DFT (r2SCAN) predicts that an In atom (bonded to 5 O; 3.72 Å from the defect) at interstitial H (charge -1; as H on metal; nearest metals In at 1.8 Å, In at 2.0 Å, Ga at 3.2 Å, Zn at 3.3 Å and Ga at 3.5 Å) in amorphous multicomponent oxide with In, Ga and Zn cations in a mole ratio of 3:1:1 (remark: not checked against measurements; a learned potential made the glass; usually not the lowest form at this charge; without the cell's charged background, about 0.2 eV higher per unit of positive charge; with the core hole its sign may differ) has an initial-state ΔBE(In 1s) vs. the In mean in the defect-free film of -0.11 eV and an initial-state In 1s core-level shift (CLS) from the same atom's binding energy in the pristine structure of 0.00 eV.
DFT (r2SCAN) gives an In atom (bonded to 6 O; 2.59 Å from the defect) at an O vacancy holding two H (charge +2; as one H on metal and a hydroxyl; the missing O was bonded to 2 In and 1 Ga; nearest metals Ga at 1.8 Å, In at 2.3 Å, In at 2.4 Å, Zn at 3.4 Å and Zn at 3.7 Å) in amorphous multicomponent oxide with In, Ga and Zn cations in a mole ratio of 5:1:6 (remark: not checked against measurements; a learned potential made the glass; without the cell's charged background, about 0.2 eV higher per unit of positive charge; with the core hole its sign may differ) an initial-state ΔBE(In 1s) vs. the In mean in the defect-free film of -0.10 eV and an initial-state In 1s core-level shift (CLS) from the same atom's binding energy in the pristine structure of -0.05 eV.
DFT (r2SCAN) gives an In atom (bonded to 6 O; 2.81 Å from the defect) at interstitial H (charge +1; as a hydroxyl; nearest metals Ga at 2.5 Å, In at 2.6 Å, Ga at 2.6 Å, In at 2.7 Å and In at 2.8 Å) in amorphous multicomponent oxide with In, Ga and Zn cations in a mole ratio of 3:2:1 (remark: not checked against measurements; a learned potential made the glass; without the cell's charged background, about 0.2 eV higher per unit of positive charge; with the core hole its sign may differ) an initial-state ΔBE(In 1s) vs. the In mean in the defect-free film of -0.30 eV and an initial-state In 1s core-level shift (CLS) from the same atom's binding energy in the pristine structure of 0.10 eV.
DFT (r2SCAN) predicts that an In atom (bonded to 6 O; 3.29 Å from the defect) at an O vacancy (charge +2; the missing O was bonded to 3 In; nearest metals In at 1.8 Å, In at 2.4 Å, In at 2.5 Å, In at 3.2 Å and In at 3.3 Å) in amorphous multicomponent oxide with In, Ga and Zn cations in a mole ratio of 10:1:1 (remark: not checked against measurements; a learned potential made the glass; without the cell's charged background, about 0.2 eV higher per unit of positive charge; with the core hole its sign may differ) has an initial-state ΔBE(In 1s) vs. the In mean in the defect-free film of -0.16 eV and an initial-state In 1s core-level shift (CLS) from the same atom's binding energy in the pristine structure of -0.21 eV.
DFT (r2SCAN) gives an In atom (bonded to 6 O; 3.55 Å from the defect) at interstitial H (charge -1; as a hydroxyl; nearest metals Zn at 2.5 Å, Zn at 2.6 Å, Zn at 2.7 Å, In at 2.9 Å and Zn at 3.2 Å) in amorphous In-Zn-O with In:Zn = 1:1 (remark: not checked against measurements; a learned potential made the glass; it may ionize in a larger cell; metals trap two of the electrons, and in HSE06 such forms are almost never as stable as charge +1; without the cell's charged background, about 0.2 eV higher per unit of positive charge; with the core hole its sign may differ) an initial-state ΔBE(In 1s) vs. the In mean in the defect-free film of 0.00 eV and an initial-state In 1s core-level shift (CLS) from the same atom's binding energy in the pristine structure of -0.08 eV.
DFT (r2SCAN) predicts that an In atom (bonded to 5 O; 3.37 Å from the defect) at an O vacancy holding one H (charge +1; as H on metal; the missing O was bonded to 4 In; nearest metals In at 1.9 Å, In at 2.2 Å, In at 2.2 Å, In at 2.7 Å and In at 3.4 Å) in amorphous In2O3 (remark: not checked against measurements; a learned potential made the glass; without the cell's charged background, about 0.2 eV higher per unit of positive charge; with the core hole its sign may differ) has an initial-state ΔBE(In 1s) vs. the In mean in the defect-free film of 0.39 eV and an initial-state In 1s core-level shift (CLS) from the same atom's binding energy in the pristine structure of 0.13 eV.
DFT (r2SCAN) gives an In atom (bonded to 5 O; to 6 O without the defect; 2.35 Å from the defect) at an O vacancy holding one H (charge -1; as H on metal; the missing O was bonded to 2 In and 1 Ga; nearest metals Ga at 2.0 Å, In at 2.4 Å, In at 2.4 Å, Zn at 3.1 Å and Ga at 3.1 Å) in amorphous In-Ga-Zn oxide (In:Ga:Zn = 2:1:3) (remark: not checked against measurements; a learned potential made the glass; it may ionize in a larger cell; metals trap two of the electrons, and in HSE06 such forms are almost never as stable as charge +1; includes a lasting rearrangement of the glass; without the cell's charged background, about 0.2 eV higher per unit of positive charge; with the core hole its sign may differ) an initial-state ΔBE(In 1s) vs. the In mean in the defect-free film of 0.29 eV and an initial-state In 1s core-level shift (CLS) from the same atom's binding energy in the pristine structure of 0.36 eV.
DFT (r2SCAN) gives an In atom (bonded to 5 O; 3.55 Å from the defect) at interstitial H (charge -1; as a hydroxyl; nearest metals In at 2.5 Å, In at 2.6 Å, In at 2.8 Å, In at 3.0 Å and In at 3.3 Å) in amorphous In-Ga oxide (In:Ga = 3:1) (remark: not checked against measurements; a learned potential made the glass; it may ionize in a larger cell; metals trap two of the electrons, and in HSE06 such forms are almost never as stable as charge +1; without the cell's charged background, about 0.2 eV higher per unit of positive charge; with the core hole its sign may differ) an initial-state ΔBE(In 1s) vs. the In mean in the defect-free film of -0.31 eV and an initial-state In 1s core-level shift (CLS) from the same atom's binding energy in the pristine structure of 0.09 eV.